Computed values

[GAM] tetragonal AgLi₂AsS₄ (No. 121), (100) facet, d_slab = 8.3 Å: calculated band gap = 1.1 eV
[r²SCAN] monoclinic Si₃GeC₆ (No. 8): formation energy = 0.3 eV/atom
[HSE06] tetragonal Ga₃IrCa (No. 107) (remark: doubtful: it includes the strain energy of another functional's geometry): formation energy = -0.5 eV/atom
[EAM (force field)] cubic FeMoTa₂ (No. 225): lowest optical phonon at the zone centre (negative if imaginary) = 125.3 cm⁻¹
[HSE06] monoclinic CoZr₂Ge (No. 11), (001) facet, d_slab = 13.7 Å: density of states within about 0.2 eV of the Fermi level = 0.571 states/eV per atom
[PBEsol] tetragonal MoAl₂O₆ (No. 136), vanadium-on-molybdenum substitution, on 1 of 4 sublattice sites: substitution energy = 0.6 eV
[HSEsol] hexagonal AlAu (No. 193), (0001) facet, d_slab = 4.8 Å: calculated band gap = 0.0 eV; vs observed: bulk AlAu (phase not stated): band gap = 0 eV (metallic, no gap)
[SevenNet-0 (machine-learned potential)] trigonal VMnTlCl₆ (No. 149): shear modulus (Hill average) = 7.46 GPa, Young's modulus (Hill average) = 20.25 GPa, elastic constant C11 = 38.06 GPa, elastic constant C12 = 19.21 GPa, elastic constant C13 = 18.18 GPa, elastic constant C33 = 28.63 GPa
[PBEsol] NbPt3Al2 (P4/mmm), (101) surface, 5.5 Å film: surface energy = 1.8 J/m2
[r²SCAN] tetragonal CuPdHf₂ (No. 123), (110) facet, d_slab = 4.6 Å: surface energy = 1.8 J/m2
[HSE06] orthorhombic Au₂SrSiSe₄ (No. 23), (100) facet, d_slab = 16.4 Å: electron affinity = 3.5 eV
[PBEsol] tetragonal RuY₂F₂ (No. 139), (100) facet, d_slab = 3.5 Å: density of states within about 0.2 eV of the Fermi level = 0.226 states/eV per atom
[r²SCAN] tetragonal Ru₄Mn₈Nb₁₁Hf (No. 139): density of states within about 0.4 eV of the Fermi level = 0.538 states/eV per atom
[HSE06] monoclinic Pb₅S₃Se₂ (No. 12), (110) facet, d_slab = 8.0 Å: electron affinity = 3.4 eV
[SOGGA] cubic Sn₂Cu (No. 225) (remark: doubtful): density of states within about 0.4 eV of the Fermi level = 0.498 states/eV per atom
[r²SCAN] rhombohedral Pb₂ScLiO₆ (No. 146), In_Pb (site 1 of 2), 12.5% In doping: net spin moment of the cell = 1 μB, largest spin moment on one atom = 0.141 μB
[MACE-MPA-0 (machine-learned potential)] cubic In₂Si₂O₇ (No. 227), Ga_Si, on 1 of 8 sublattice sites: substitution energy = 3.2 eV
[r²SCAN] monoclinic Al₂InP₃ (No. 9), (010) facet, d_slab = 5.9 Å: surface energy = 1.0 J/m2
[PBEsol] tetragonal Ta₃B₂ (No. 127), Ca_Ta (12-fold site), on 1 of 18 sublattice sites: substitution energy = 4.3 eV
[HSE06] orthorhombic AlPtMo₅Ti (No. 25) (remark: doubtful: the average over energy may be far from the value at the Fermi level itself, and can even change the other way): density of states within about 0.4 eV of the Fermi level = 0.719 states/eV per atom
[r²SCAN] triclinic W₅MoTa₁₂ (No. 2), long dopant–dopant distance: density of states within about 0.4 eV of the Fermi level = 0.919 states/eV per atom, interaction energy of the pair (negative for attraction) = -0.003 eV
[PBEsol] tetragonal Ag₆SrAs₂ (No. 123), Zn_Ag (site 1 of 3), on 1 of 24 sublattice sites: density of states within about 0.4 eV of the Fermi level = 0.323 states/eV per atom
[HSE06] monoclinic TaKO₃ (No. 15), (001) facet, d_slab = 10.5 Å: electron affinity = 1.8 eV
[rev-vdW-DF2] trigonal Ga₂TeS (No. 164), nanosheet, N = 4 layers: mean electron effective mass = 0.13 m_e